First-principles data

| Formula | Space group | System | Theory | Remark | Result |
|---|---|---|---|---|---|
| Al₆Re | Cmcm | complex of a vacant aluminum site and nitrogen in an interstitial position, vacancy on the 8g Al site, in a hole beside the vacant site | r2SCAN + defect scattering theory | not checked against measurements; only the initial slope, as a whole at.% may add far less; may not be converged with the cell's size | residual resistivity in the dilute limit (averaged over directions) 90.7 μΩ cm per at.%; residual resistivity in the dilute limit (along a) 140 μΩ cm per at.%; residual resistivity in the dilute limit (along b) 72.0 μΩ cm per at.%; residual resistivity in the dilute limit (along c) 60.3 μΩ cm per at.% |
| Al₈Mo₃ | C2/m | complex of a vacant aluminum site and carbon in an interstitial position, V_Al on Wyckoff 4i with nearest neighbor Al at 2.65 Å, β = 101° | r2SCAN + defect scattering theory | not checked against measurements; only the initial slope, as a whole at.% may add far less; may not be converged with the cell's size | residual resistivity in the dilute limit (averaged over directions) 1520 μΩ cm per at.%; residual resistivity in the dilute limit (along a) 1210 μΩ cm per at.%; residual resistivity in the dilute limit (along b) 2470 μΩ cm per at.%; residual resistivity in the dilute limit (along c) 1030 μΩ cm per at.% |
| Al3V | I4/mmm | interstitial C next to a vacancy of Al, vacancy on the 2b Al site, D022 structure | PBEsol + defect scattering theory | not checked against measurements; only the initial slope, as a whole at.% may add far less | residual resistivity in the dilute limit (averaged over directions) 61.5 μΩ cm per at.% |
| Al3Ta | I4/mmm | interstitial O next to a vacancy of Ta, D022 structure | r2SCAN + defect scattering theory | not checked against measurements; only the initial slope, as a whole at.% may add far less; spin-orbit coupling would change it | residual resistivity in the dilute limit (averaged over directions) 83.4 μΩ cm per at.%; residual resistivity in the dilute limit (along a) 94.6 μΩ cm per at.%; residual resistivity in the dilute limit (along c) 60.9 μΩ cm per at.% |
| Al5W | P6322 | interstitial N next to a vacancy of Al, vacancy on the 2d Al site | r2SCAN + defect scattering theory | not checked against measurements; only the initial slope, as a whole at.% may add far less; probably only metastable against splitting into two defects | residual resistivity in the dilute limit (averaged over directions) 56.2 μΩ cm per at.%; residual resistivity in the dilute limit (along a) 51.3 μΩ cm per at.%; residual resistivity in the dilute limit (along c) 66.1 μΩ cm per at.% |
| NiSi | Pnma | oxygen in an interstitial position, with one nickel atom dislodged from its original site | PBEsol + defect scattering theory | not checked against measurements; less reliable, as a host atom has left its site; another form may be the real one; another form has nearly the same energy | residual resistivity in the dilute limit (averaged over directions) 25.2 μΩ cm per at.% |
| Cu2Al3 | P-3m1 | interstitial C next to a vacancy of Al, vacancy on the 1a Al site | r2SCAN + defect scattering theory | not checked against measurements; only metastable, as the same atoms are lower as a pair | residual resistivity in the dilute limit (averaged over directions) 39.9 μΩ cm per at.%; residual resistivity in the dilute limit (along a) 36.1 μΩ cm per at.%; residual resistivity in the dilute limit (along c) 47.3 μΩ cm per at.% |
| Al3Li | Pm-3m | interstitial N next to a vacancy of Li | RPBE + defect scattering theory | not checked against measurements | residual resistivity in the dilute limit 9.29 μΩ cm per at.% |
| TiSi₂ | Cmcm | complex of a vacant silicon site and nitrogen in an interstitial position, vacancy on the 4c Si site whose nearest neighbor is Si at 2.51 Å, in a hole beside the vacant site | LAK + defect scattering theory | not checked against measurements | residual resistivity in the dilute limit (averaged over directions) 75.5 μΩ cm per at.% |
| CoSi₂ | Fm3̄m | Mg on Si's site near Si on Co's site | LAK + defect scattering theory | not checked against measurements | residual resistivity in the dilute limit 9.68 μΩ cm per at.% |